Simulation summary

Q: What does r²SCAN give for BaPd2SnP (P4/nmm)?
A: The average Ba Bader charge is 1.27 e, the average Pd Bader charge is -0.45 e, the average Sn Bader charge is 0.16 e and the average P Bader charge is -0.53 e.